Calculated properties

Pt on a lattice site (PtC) in diamond (C) (charge +2) was studied in HSE06 hybrid DFT (remark: from a small supercell, whose images affect the defect strongly), where its distance from Pt to C (the 4 nearest C) equals 1.84 Å and its stretching force constant between Pt and C (the 4 nearest C) equals 31.0 eV/Å².